Simulation summary

beta-trisilicon tetranitride, carbon incorporated on the silicon sublattice next to titanium incorporated on the silicon sublattice, charge +1, spin 1/2, about C1 symmetry, nucleus: N with 2 Si at 1.72 Å, with the most spin by hybrid DFT (HSE06) -> isotropic hyperfine parameter A<sub>iso</sub> of ¹⁴N 24.2 MHz, ¹⁴N dipolar HFCC A<sub>dip</sub> (A∥ = A<sub>iso</sub> + 2A_dip) 37.2 MHz, quadrupolar coupling constant C<sub>Q</sub> for nitrogen-14 5.16 MHz, asymmetry of the EFG tensor 0.64, site spin magnetisation (Voronoi-cell integration) 0.782 electrons, site-projected net spin of s character (PAW sphere) 0.018 electrons